Computed values

compound & symmetry & system & theory & result \\
\hline
C12H8N2Te4 & P-1 & -1% biaxial strain in the (001) plane & r²SCAN+D3(BJ) & maximum distance from Te to its first-shell neighbors 2.064 Å; out-of-plane strain ε$_{⊥}$ for the (001) orientation -0.754 % \\
MgPb$_{3}$TeS$_{2}$Se & P1 & at 1 GPa & HSE06 & maximum distance from Te to its first-shell neighbors 3.301 Å; volume strain ε$_{V}$ -3.213 % \\